Calculated properties

Within Stillinger-Weber (force field), Cd4HgSe2Te3 (Imm2) is found to have a K_0 of 46 GPa. In2BP3 (P3m1) was studied in PET-OMAD-S (machine-learned potential), where its K_0 equals 75 GPa. In the lab, CdTe (F-43m) shows a bulk modulus of 44.5 GPa (zincblende). zincblende CdTe was studied in PBEsol+D3(BJ), where its K_0 equals 47 GPa. trigonal Co1 Mn1 Ni1 (P3m1, No. 156) was studied in PET-OMat-S (machine-learned potential), where its K_0 equals 100 GPa. rhombohedral Cu2 Ge1 O6 Sn1 (R3, No. 146) was studied in SevenNet-l3i5+D3(BJ) (machine-learned potential), where its K_0 equals 191 GPa. In experiments on Bi (I, R-3m), the bulk modulus is 31.5 GPa. simple cubic Bi was studied in optB88-vdW, where its K_0 equals 47 GPa. Within SevenNet-0 (machine-learned potential), cubic Hf1 Mn1 Os1 V1 (F-43m, No. 216) is found to have a K_0 of 170 GPa. Experimentally, PbZrO3 (Pbam) has a bulk modulus of 102 GPa. cubic perovskite PbZrO3 was studied in optB88-vdW, where its K_0 equals 161 GPa. hexagonal As1 Au2 Ga1 Gd2 (P-6m2, No. 187) was studied in SevenNet-0 (machine-learned potential), where its K_0 equals 91 GPa. Within PBEsol, L12 Ni3Ge is found to have a K_0 of 221 GPa. Within PET-OMat-S (machine-learned potential), Mg2HgZnS4 (Cm) is found to have a K_0 of 56 GPa. Experimentally, SnO2 (P42/mnm) has a bulk modulus of 218 GPa (rutile, K' fixed at 7). cassiterite (SnO2) was studied in CHGNet 0.3.0 (machine-learned potential), where its K_0 equals 148 GPa. Within PET-MAD-S 1.6 (machine-learned potential), monoclinic C1 N2 Nb2 V1 (C2, No. 5) is found to have a K_0 of 274 GPa. In the lab, GaN (P63mc) shows a bulk modulus of 188 GPa (hexagonal). Within PBE, wurtzite GaN (P63mc, No. 186) is found to have a K_0 of 171 GPa. Within SevenNet-l3i5 (machine-learned potential), rhombohedral Cd1 Mn1 O2 (R-3m, No. 166) is found to have a K_0 of 119 GPa. cubic Ge1 Ru1 (Pm-3m, No. 221) was studied in PBE, where its K_0 equals 212 GPa. tetragonal Ba2 Ge1 Mo1 O6 (P4/mmm, No. 123) was studied in PBE, where its K_0 equals 111 GPa. orthorhombic Ag1 Cu5 Sn2 (Amm2, No. 38) was studied in SevenNet-l3i5 (machine-learned potential), where its K_0 equals 105 GPa. Within MACE-MPA-0 (machine-learned potential), monoclinic C1 Ge1 Sn6 (Pm, No. 6) is found to have a K_0 of 40 GPa. Within PET-MAD-S 1.6 (machine-learned potential), rhombohedral Al2 Ga1 In2 N5 (R3m, No. 160) is found to have a K_0 of 172 GPa. Within PET-OMAD-S (machine-learned potential), trigonal Ge5 Sn7 (P3m1, No. 156) is found to have a K_0 of 46 GPa. Within GFN1-xTB (tight binding), PbGe11 (P3m1) is found to have a K_0 of 64 GPa. Within SevenNet-0 (machine-learned potential), gamma-MoC (P-6m2, No. 187) is found to have a K_0 of 352 GPa. trigonal C1 Ge1 Sn2 (P3m1, No. 156) was studied in MACE-MPA-0 (machine-learned potential), where its K_0 equals 65 GPa.